| compound | space group | experiment | theory | remark | energy of formation [eV per atom] |
|---|---|---|---|---|---|
| Nb₆Ta₃Mo₂Ti | Immm | - | r2SCAN | - | 0.0 |
| SrNiSnPb₂ | I4mm | - | r2SCAN | - | -0.3 |
| HfTiS₄ | P2₁ | - | PET-OMat-S (machine-learned potential) | - | -1.3 |
| Co₃PtNi₂ | C2/m | - | PBEsol | - | 0.0 |
| Ba₂In₂O₅ | P4/mmm | - | SevenNet-0 (machine-learned potential) | - | -2.1 |
| BaPtAuBiSb | P2₁/m | - | r²SCAN+D3(BJ)+SOC | doubtful: it includes the strain energy of another functional's geometry | -0.7 |
| TiWCoRu₅Al₄ | Pmm2 | - | PBEsol | - | -0.6 |
| Hf₆TiMoC₆N₂ | Imm2 | - | PBEsol | - | -1.1 |
| TaWReS₆ | Cm | - | r²SCAN+D3(BJ) | - | -1.0 |
| Y₄SnSbSeS | P2/m | - | PBEsol | - | -1.5 |
| BaMnRuP₂ | I4̄m2 | - | PBEsol | - | -0.9 |
| AlIn₃O₆ | Imm2 | - | HSE06 | - | -1.8 |
| SrAu₃ | R3̄m | - | PBEsol | - | -0.5 |
| Pt₃ZnPb₂ | Cmcm | - | SevenNet-l3i5 (machine-learned potential) | doubtful: it relaxed to a cell whose proportions differ from the given one's by over 8% | -0.3 |
| TaMo₅W₃ | Imm2 | - | SevenNet-0 (machine-learned potential) | - | -0.1 |
| Cr12Fe2Ru | I4/m | - | PET-OMat-S (machine-learned potential) | - | 0.1 |
| Sc₄RhNi₂ | R3̄m | - | LDA | doubtful: it includes the strain energy of another functional's geometry | -0.5 |
| Mg7In2Ga2 | C2/m | - | PBEsol | - | -0.1 |
| ScTiGe₄ | Amm2 | - | MACE-MPA-0 (machine-learned potential) | - | -0.5 |
| Mo₂Ge₃ | C2/m | - | r2SCAN | - | 0.1 |
| HgS | Pnma | HgS (phase not stated): formation enthalpy -58.2 kJ/mol (298 K) | PET-OMat-S+D3(BJ) (machine-learned potential) | - | -0.2 |
| Sc6MnZnN2 | R32 | - | MACE-MPA-0 (machine-learned potential) | - | -0.8 |
| Ba₄InO | I4₁/a | - | TM | doubtful: it includes the strain energy of another functional's geometry | -1.0 |
| RbKPt₂O₄ | Amm2 | - | MACE-MPA-0 (machine-learned potential) | - | -1.1 |
| Hf₂WGa₂ | P4/mbm | - | SevenNet-l3i5 (machine-learned potential) | - | -0.3 |
| AuZn₄Ga | P4/mmm | - | r²SCAN+SOC | - | -0.1 |
| TiTaNbIr | F4̄3m | - | PBEsol | - | -0.5 |
| Li₂SrPH | Cmcm | - | HSE06 | - | -0.8 |
| Hf₂TeSe₇ | Pm | - | r2SCAN | - | -0.8 |
| W₂AlGe₃ | Amm2 | - | HSE06 | doubtful: it includes the strain energy of another functional's geometry | 0.0 |
| Ag₂Ge₄As₃P₃ | P1 | - | MS0 | doubtful: it includes the strain energy of another functional's geometry | 0.0 |
| Ga₄P₃Sb | I4̄2m | - | r2SCAN | doubtful: it includes the strain energy of another functional's geometry | -0.4 |